Simulation summary

PBEsol predicts that monoclinic Ga₂Pt₄Ca₃Sr (#5) has an electronic DOS in a window of about ±0.4 eV centered on the Fermi energy of 0.435 states/eV per atom, an arithmetic mean of the Voigt and Reuss shear moduli of 37.27 GPa, an E_Hill of 97.54 GPa, a max. Γ phonon freq. (computed cell) of 229.5 1/cm, a ΔE_mix vs. Immm Ca₂Pt₂Ga and Immm Sr₂Pt₂Ga of 7.485 meV per atom and a ν_VRH of 0.309.

PET-OMat-S (machine-learned potential) predicts that monoclinic BiPb₆Ca₃Sb₂ (#12) has a mean atomic volume of 30 A^3/atom.

r²SCAN+SOC predicts that orthorhombic RuZr₅ (#65) (using the Nb₅Ru cell parameters) has an electronic DOS in a window of about ±0.2 eV centered on the Fermi energy of 0.920 states/eV per atom.

rVV10 predicts that monoclinic SbS₂ (#12) has a ΔHf of -0.3 eV per atom.

ωB97X predicts that monoclinic Ag₃CuNa₂Cl₆ (#5) (under biaxial strain of -2.4% in the (100) plane) has a theoretical smallest direct gap of 7.447 eV.

Experimentally, PbO2 (tetragonal, P42/mnm) has a density of 9375 kg/m³ (293 K). r2SCAN predicts that pyrite-type lead dioxide has a lattice parameter along the a axis of 5.377 Å, a calculated density of 10.22 g/cm³ and a mean NN distance of 2.196 Å.

rMGGAC predicts that cubic TlAgCsFrCl₆ (#216) has a theoretical band gap of 0.6 eV.

HSEsol+SOC predicts that orthorhombic Nb₂TiZrN₄ (#25) has an electronic DOS in a window of about ±0.2 eV centered on the Fermi energy of 0.241 states/eV per atom.